Computed values

crystal & symmetry & system & method & remark & result \\
\hline
MgHfPd₂ & P6₃/mmc, No. 194 & neutral antisite Hf on the Mg sublattice (Hf_{Mg}), 32-site supercell & optB86b-vdW & - & near-Fermi-level density of states (DOS, window half-width ≈ 0.4 eV) 0.613 states/eV per atom \\
InGa2AlP4 & P3m1 & Sn substituting for In, 1 in 4 & PBEsol & - & energy of substitution 0.99 eV \\
(110) La₂PdAs surface & Cmcm, No. 63 & slab thickness = 8.1 Å & HSE06 & - & near-Fermi-level density of states (DOS, window half-width ≈ 0.2 eV) 0.566 states/eV per atom \\
(100) SrMgAgSn₂ surface & I-4m2, No. 119 & slab thickness = 9.2 Å & r²SCAN & doubtful & near-Fermi-level density of states (DOS, window half-width ≈ 0.2 eV) 0.314 states/eV per atom \\